Compound; Case; Functional; Remark; Out-of-plane electric field in the film (negative if it opposes the polarization) [MV/cm]
RhAl(110)/Pca2_1-ZrO2(001)/RhAl(110) heterostructure under short-circuit boundary conditions; 8 cation planes thick, CsCl-type RhAl strained to fit the film, abrupt single-domain model, polarization counted from cubic fluorite; RPBE on r2SCAN+rVV10 geometries; not checked against measurements; 1.2
a shorted capacitor of tetragonal (P4mm) BaTiO3 (001) between Pt(001) electrodes; 9 cation planes thick, ending in BaO, fcc Pt strained to fit the film, abrupt single-domain model; LDA on r2SCAN+rVV10 geometries; "not checked against measurements; the film is so thin that its interfaces distort its middle"; 1.1
a shorted capacitor of tetragonal (P4mm) BaTiO3 (001) between O-ended RuO2(110) electrodes; 11 cation planes thick, ending in TiO2, rutile RuO2 strained to fit the film, abrupt single-domain model; LDA on r2SCAN+rVV10 geometries; "not checked against measurements; sensitive to spin"; -0.2
RuAl(110)/w-AlN(0001)/RuAl(110) heterostructure under short-circuit boundary conditions; 8 cation planes thick, CsCl-type RuAl strained to fit the film, abrupt single-domain model; TASK on r2SCAN+rVV10 geometries; "not checked against measurements; the electrode is strained by up to 6.2%; an electrode reconstructed"; 2.4